At the r2SCAN+D3(BJ) level, Sn$_{2}$S$_{3}$Te (P3m1) shows an a-axis length of 3.761 Å and a unit-cell edge length c of 12.29 Å.
According to DFT (LDA), GeTiO$_{4}$ (P$\bar{4}$2$_{1}$m) has a theoretical smallest valence-to-conduction band gap at the same k-point of 1.336 eV.
According to r2SCAN+rVV10, InBAl$_{8}$As$_{6}$Sb$_{4}$ (Pm) (remark: doubtful: it includes the strain energy of another functional's geometry) has a ΔH$_{f}$ of -0.26 eV atom⁻¹.
According to DFT-PBE, a 2D form of zirconium pentatelluride (ZrTe$_{5}$) (remark: doubtful) has a workfunction of 4.40 eV.
At the DFT-PBE level, the (001) surface of rock-salt HfN (Fm-3m) (20.4 Å film) shows a mean nearest-neighbor separation of 2.230 Å, a distance between the top and bottom atomic planes of the slab of 18.25 Å and a shortest interatomic distance of 2.125 Å.
At the DFT-PBE level, a (11$\bar{2}$0)-oriented Ga$_{3}$NPAs surface (P3m1) (7.5 Å thick film) shows a CBM depth below vacuum of 4.30 eV.
According to DFT-PBE, VNbS$_{4}$ (Cmmm) has a D(E) averaged from about 0.2 eV below to about 0.2 eV above E$_{F}$ of 0.648 states/eV per atom.
At the DFT-PBE level, a 2D form of Ti$_{2}$WSe$_{3}$Te$_{3}$ (remark: doubtful) shows a workfunction of 4.93 eV.